| crystal | symmetry | method | remark | energy relative to the composition-weighted average of ScAgTe2 and ScAgSe2 in their P-3m1 forms [meV/atom] |
|---|---|---|---|---|
| Sc3Ag3Te2Se4 | C2/m | LDA | doubtful: it includes the strain energy of another functional's geometry | 9.570 |